Calculated properties

crystal, space group, system, method, result
orthorhombic TaIr₂Co, "Ama2, No. 40", -, BEEF-vdW, calculated bandgap energy 0.00 eV
tetragonal ScTiGa, "P4/nmm, No. 129", -, DFT (r2SCAN), net magnetic moment μ 0.29 μB per atom
cubic MgVIrZn, "F4̄3m, No. 216", -, hybrid DFT (HSE06), calculated bandgap energy 0.59 eV
tetragonal LaAg₂AlIn, "I4mm, No. 107", "(3,3) superlattice", DFT (r2SCAN), crystallographic density Dx 7.150 g/cc; mean nearest-neighbour (NN) spacing 2.820 Å; unit-cell edge length a 4.609 Å; lattice parameter c 32.57 Å; avg. distance from Al to its 5 NNs 2.618 Å; avg. distance from In to its 5 NNs 2.751 Å
hexagonal NaLaNiCuAs₂, "P6̄m2, No. 187", "(2,2) superlattice", r2SCAN+rVV10, formation energy -0.73 eV per atom
rutile VO₂, -, -, hybrid DFT (HSE06), maximum local spin moment 0.893 μ_B
cubic NiGe₂, "Fm3̄m, No. 225", -, hybrid DFT (HSE06), D(E) averaged from about 0.4 eV below to about 0.4 eV above EF 0.296 states/eV per atom; polycrystalline shear modulus in the Voigt-Reuss-Hill approximation 35.98 GPa; VRH-averaged elastic modulus E 98.21 GPa; c11 164.2 GPa; c12 99.16 GPa; c44 38.52 GPa
rhombohedral CsBiS₂, "R3m, No. 160", -, DFT (PBEsol), directional harmonic mean hole mass ⟨1/mh*⟩⁻¹ 1.379 m₀
orthorhombic ScCoBC, "Pmm2, No. 25", "(1,1) superlattice", DFT (PBEsol), formation energy -0.36 eV per atom
orthorhombic In₃Ga₃P₄As₂, "C222, No. 21", "(1,1) superlattice", DFT (r2SCAN), directional harmonic mean hole mass ⟨1/mh*⟩⁻¹ 0.167 m₀
orthorhombic WRh₂Ni, "Amm2, No. 38", -, hybrid DFT (HSE06), formation energy -0.20 eV per atom
monoclinic Hf₂Fe₇, "C2/m, No. 12", -, PBEsol+DMFT, largest long-lived d-shell local moment in the paramagnetic state 1.280 μ_B; max. d-shell μ_inst 2.142 μ_B; quasiparticle mass enhancement 2.554
tetragonal Ti₂Rh, "I4/mmm, No. 139", -, DFT (r2SCAN), D(E) averaged from about 0.4 eV below to about 0.4 eV above EF 0.567 states/eV per atom
monoclinic ordered Hg₀.₅Cd₀.₅S, "Cm, No. 8", -, DFT (r2SCAN), formation energy -0.49 eV per atom
tetragonal Mn₄Al₂InGa, "P4/mmm, No. 123", "(1,1) superlattice", DFT-LDA, net magnetic moment μ 1.25 μB per atom
ScTi3P2, I4mm, -, LAK, D(E) averaged from about 0.4 eV below to about 0.4 eV above EF 0.701 states/eV per atom